When copper(II) oxide (P42/mmc) is calculated with DFT (PBE), the density of states within about 0.2 eV of the Fermi level is 0.547 states/eV per atom and the mean Fermi velocity is 3.039 10⁵ m/s.

When CuAg2Co (Pmm2) (under 9 GPa) is calculated with DFT (PBEsol), the lattice constant a is 2.618 Å, the lattice constant b is 4.360 Å, the lattice constant c is 4.630 Å, the density is 10.63 g/cm³, the mean distance to the nearest neighbour is 2.584 Å and the shortest distance from Co to its first shell of neighbours is 2.589 Å.